Crystal, System, Functional, Remark, Sn-S distance for Sn with 5 neighbors [Å], Shortest Sn–Se interatomic distance for Sn with 5 neighbours [Å], d_max(Sn–Se) for 5-coordinated Sn [Å], Si-S distance for Si with 3 neighbors [Å], Si-Se distance for Si with 3 neighbors [Å]
"an SnS-type monolayer of SnSiSSe (Si and S above, Sn and Se below)", relaxed from a polar start, r2SCAN+rVV10, not checked against measurements; another form is lower than the polar one, 2.60, 2.69, 3.51, 2.36, 2.45